Simulation summary

## Si(100)-2×1 fully terminated by H–Si–Si–H dimers, reaction Si-H* + Ti(NMe2)4 → Si-NMe2* + TiH(NMe2)3 (ligand's swap with surface hydrogen), in-plane supercell area of 1.18 nm²
rev-vdW-DF2//r2SCAN+rVV10 results
remark: not checked against measurements
E_act (adsorbed reactants → TS): 0.90 eV
ETS relative to the separated reactants: 0.24 eV
reverse barrier from the adsorbed products: 0.38 eV
overall ΔE‡ including the desorption step (greatest rise from any state to any that follows it): 1.10 eV

## α-cristobalite SiO2(101) with 4.9 single silanols per nm², reaction O-V(NMe2)3* → O-VH(NMe2)2* + MeN=CH2 (β-hydride elimination; following O-H* + V(NMe2)4 → O-V(NMe2)3* + HNMe2; the grafted V is bonded to one O of the surface), 1.63 nm² cell
r2SCAN+rVV10 results
remark: not checked against measurements; the reference surface isn't in its lowest form
energy barrier measured from the start of the path: 2.22 eV
reverse barrier from the adsorbed products: 0.67 eV
Ea,overall incl. desorption (largest energy increase from any state to a later one): 2.47 eV

## amorphous Si3N4 with 4.3 NH2 and 4.3 NH per nm², etch step (*N)3Si(NH2) + HCl(g) → (*N)2SiCl(NH2) + *NH (HCl breaking the Si-N back bond), initial Si site coordination: 4 N at 1.73/1.73/1.79/1.79 Å, A_cell = 1.16 nm²
r2SCAN+rVV10 results
remark: this method missed its lab check on barriers; a higher saddle may lie on the way; its edge-sharing tetrahedra may be unusually reactive; one patch of a glass that a learned potential made; one site of one small amorphous model; the saddle covers only a later part of the step; the surface is metastable, as it has a lower form
E(TS) − E(adsorbed state): 1.69 eV
TS energy relative to separated reactants: 0.35 eV

## H-covered Ge(111), reaction Si2Cl6(g) + H* → SiCl3* + SiHCl3(g) (exchange with a surface group; the two bonds swap partners) at a surface Ge atom, 1.25 nm² cell
RPBE//r2SCAN+rVV10 results
remark: not checked against measurements
barrier height referenced to the adsorbed state: 2.91 eV
transition state energy with respect to the isolated reactants: 3.12 eV
reverse barrier from the adsorbed products: 3.00 eV
Ea,overall incl. desorption (largest energy increase from any state to a later one): 3.12 eV

## bare MgO(100), etch step CCl4(g) → CCl3 (on 2 Mg) + Cl (on 2 Mg), where the CCl3 is held only through its Cl, with no bond from its C to the surface (CCl4 breaking its C-Cl bond), 1.41 nm² cell
r2SCAN+rVV10 results
remark: not checked against measurements; the saddle may be that of another motion
E_act (adsorbed reactants → TS): 1.42 eV
barrier height relative to the separated reactants: 0.88 eV
effective barrier (largest energy rise from an earlier to a later state along the pathway): 1.42 eV

## adsorbate-free amorphous Al2O3, etch step *AlBr + HBr(g) → *AlBr-Br + H (on 1 Br) (HBr splitting its H-Br bond; once the site has reacted with 1 HBr), r(Al–O) 1.71, 1.79 and 1.82 Å, r(Al–Br) 2.27 Å in the initial state, 1.11 nm² cell
rev-vdW-DF2//r2SCAN+rVV10 results
remark: not checked against measurements; a lower path may exist; one patch of a glass that a learned potential made
E_act (adsorbed reactants → TS): 0.89 eV
barrier height relative to the separated reactants: 0.26 eV

## bare Si0.5Ge0.5(100) with buckled dimers (p(2×2)), etch step (*Ge)(*Si)(*SiI)GeI → (*Ge)(*Si)GeI2 + *Si (I moving from its neighbour; once the site has reacted with 1 I2), simulation cell of 1.22 nm²
rev-vdW-DF2//r2SCAN+rVV10 results
remark: r2SCAN+rVV10 missed its lab check on barriers; a higher saddle may lie on the way; one random arrangement of the alloy; other bonds change too; the saddle covers only a later part of the step
kinetic barrier: 0.34 eV

## GaN(10-10), with one NH2 on each top Ga and one H on each top N, reaction NH2* + H2O2 → OOH* + NH3 (surface group's replacement), 0.99 nm² cell
rev-vdW-DF2//r2SCAN+rVV10 results
remark: not checked against measurements
E_act (adsorbed reactants → TS): 0.80 eV
ETS relative to the separated reactants: -0.02 eV
reverse activation barrier from an intermediate: 0.29 eV